DFT results

According to DD-r2SCAN, the N interstitial (N_i) in bixbyite indium sesquioxide (net spin 2 μB at charge +1 and 1 μB at charge 0) (remark: from an extrapolated curve; such barriers missed their lab check, and real ones can be far lower) has a Marcus capture barrier (electron capture at charge +1) of 0.05 eV.